DFT (r2SCAN) run on perovskite potassium magnesium hydride finished: calculated density = 1.73 g/cm^3, E_hull (compound itself excluded from the hull) = -34 meV/atom, cohesion energy = 2.27 eV/atom
r²SCAN+U run on KCoVO4·H2O (Pmn21) finished: calculated density = 3.28 g/cm^3
r²SCAN+U run on CsCuO2 (C2/c), no spin finished: calculated density = 4.32 g/cm^3
DFT (r2SCAN) run on rock-salt barium oxide (Fm-3m) finished: calculated density = 5.98 g/cm^3, E_hull (compound itself excluded from the hull) = -511 meV/atom, cohesion energy = 5.20 eV/atom; vs observed: density = 6.001 g/cm³ (rock salt, 296 K, X-ray density), cohesive energy = 5.09 eV per atom
r²SCAN+U run on NiNaO3 (P2/m) finished: calculated density = 3.39 g/cm^3, total density of states (TDOS) at EF = 0.429 per eV per atom
DFT (r2SCAN) run on PtNa3H5 (Imm2) finished: calculated density = 3.54 g/cm^3, E_hull (compound itself excluded from the hull) = 64 meV/atom, cohesion energy = 2.64 eV/atom
DFT (r2SCAN) run on LiEu2SbO6 (R3) finished: calculated density = 7.03 g/cm^3, E_hull (compound itself excluded from the hull) = 89 meV/atom, cohesion energy = 5.03 eV/atom
rev-vdW-DF2 run on CsAs4O6F (P1) finished: calculated density = 4.02 g/cm^3, E_hull (compound itself excluded from the hull) = 40 meV/atom